Simulation summary

r2SCAN+rVV10 and r2SCAN gives Ge2O3(SO4) in Pmn21 (remark: signs depend on the cell's orientation) a d15 of 9.3 pC/N, a d24 of 16.5 pC/N, a d31 of -4.5 pC/N, a d32 of -4.1 pC/N and a d33 of 10.5 pC/N. DFT-r2SCAN gives Li₂TaNbO₄ in P6̄m2, #187 an rms thermal displacement of Li atoms parallel to c at 298 K of 0.099 angstrom, an rms displacement of Li perpendicular to c at 298 K of 0.118 angstrom, an rms thermal displacement of Ta atoms parallel to c at 298 K of 0.047 angstrom, an rms displacement of Ta perpendicular to c at 298 K of 0.041 angstrom, an rms thermal displacement of Nb atoms parallel to c at 298 K of 0.049 angstrom and an rms displacement of Nb perpendicular to c at 298 K of 0.043 angstrom. r2SCAN + SOC predicts that holes in the valence band of Zn₂HfO₄ in C2/m, #12 has an absolute Seebeck coefficient S(T = 300 K) at doping level N = 1e+18 cm⁻³ of 564 μV K⁻¹, an absolute Seebeck coefficient S(T = 300 K) at doping level N = 1e+19 cm⁻³ of 370 μV K⁻¹, an absolute Seebeck coefficient S(T = 300 K) at doping level N = 1e+20 cm⁻³ of 204 μV K⁻¹ and an absolute Seebeck coefficient S(T = 300 K) at doping level N = 1e+21 cm⁻³ of 112 μV K⁻¹. DFT-r2SCAN predicts that wurtzite ZnSe in P63mc has a static dielectric constant ε0 of 9. In the lab, ZnSe (F-43m) shows a static permittivity of 9.2 (300 K). r2SCAN + SOC gives Ca2Sb in I4/mmm (remark: The undoped crystal's own electrons and holes change the coefficient by 10 μV/K or more up to 10²⁰ per cm³ at 300 K, up to 10²¹ at 600 K and up to 10²¹ at 900 K, and the second set's often at heavier doping and lower temperature too. Those values, of which some even have their sign reversed, hang on the gap, and on giving electrons and holes the same relaxation time. r2SCAN usually makes a gap too narrow. HSE06 gives these bands a gap of 0.43 eV) an a-axis Seebeck coefficient αa (undoped, T = 300 K) of -98 μV K⁻¹, an a-axis Seebeck coefficient αa (undoped, T = 600 K) of -96 μV K⁻¹, an a-axis Seebeck coefficient αa (undoped, T = 900 K) of -97 μV K⁻¹, a Seebeck coefficient along c at zero doping and T = 300 K of 223 μV K⁻¹, a Seebeck coefficient along c at zero doping and T = 600 K of 192 μV K⁻¹ and a Seebeck coefficient along c at zero doping and T = 900 K of 105 μV K⁻¹. DFT-r2SCAN gives Na₅ReO₆ in C2/m, #12 a root-mean-square displacement of oxygen atoms along a at 298 K of 0.084 angstrom, a b-axis RMS displacement of O at 298 K of 0.083 angstrom and an rms thermal displacement of O atoms parallel to c at 298 K of 0.087 angstrom. r2SCAN+U and HSE06 gives NaGdCoWO₆ in P2₁, #4 a static dielectric constant ε0 of 18. r2SCAN+U gives ZnVO₃ in Cmcm, #63 (remark: without LO-TO splitting) a highest phonon wavenumber at q = 0 (without LO–TO splitting) of 981 1/cm.